Computed values

DFT (PBE) predicts that rhombohedral LuAl3O6 (R3, #146) (uniaxially strained by +0.8% along [1-100]) has an avg. transverse strain ε_T of -0.234 %. r2SCAN meta-GGA gives tetragonal CdSc2Te4 (I-4, #82) (uniaxially strained by -3% along [001]) an avg. transverse strain ε_T of 1.204 %. DFT (PBEsol) predicts that wurtzite InN (P63mc) (-1.5% uniaxial strain along [0001]) has an avg. transverse strain ε_T of 0.432 %. DFT (PBE) gives trigonal La2YLuO6 (P3m1, #156) (uniaxially strained by +1% along [0001]) an avg. transverse strain ε_T of -0.224 %. DFT (PBE) gives YInN2 (P4/nmm) (+1.6% uniaxial strain along [110]) an avg. transverse strain ε_T of -0.384 %. DFT (PBE) predicts that trigonal Ta5VC6 (P-3m1, #164) (uniaxially strained by -1.5% along [11-20]) has an avg. transverse strain ε_T of 0.386 %. DFT (PBE) predicts that orthorhombic Ba2Ru2N3F3 (Fmm2, #42) (uniaxially strained by +1.6% along [100]) has an avg. transverse strain ε_T of -0.682 %. PBE+D3(BJ) predicts that trigonal HfSnS4 (P-3m1, #164) (uniaxially strained by +0.5% along [11-20]) has an avg. transverse strain ε_T of -0.107 %. DFT (PBE) predicts that tetragonal ordered Ba0.5Sr0.5RuO3 (P4/mmm, #123) (uniaxially strained by -1% along [110]) has an avg. transverse strain ε_T of 0.285 %. r2SCAN meta-GGA predicts that 14H-SiC (P3m1) (+0.8% uniaxial strain along [1-100]) has an avg. transverse strain ε_T of -0.105 %. DFT (PBE) gives rhombohedral Ir6Pt (R-3m, #166) (uniaxially strained by -0.5% along [0001]) an avg. transverse strain ε_T of 0.116 %. DFT (PBEsol) predicts that β-quartz silica (uniaxially strained by -1.5% along [1-100]) has an avg. transverse strain ε_T of 0.485 %. DFT (PBEsol) predicts that In2Ga3As5 (I-4m2) (+1.5% uniaxial strain along [110]) has an avg. transverse strain ε_T of -0.487 %. DFT (PBEsol) predicts that MgZnO2 (R-3m) (-3% uniaxial strain along [0001]) has an avg. transverse strain ε_T of 0.762 %. DFT (PBE) gives trigonal HfZr2N3 (P-3m1, #164) (uniaxially strained by +1.5% along [0001]) an avg. transverse strain ε_T of -0.438 %. DFT (PBEsol) gives Li2NbBiO6 (R-3) (+0.75% uniaxial strain along [0001]) an avg. transverse strain ε_T of -0.243 %.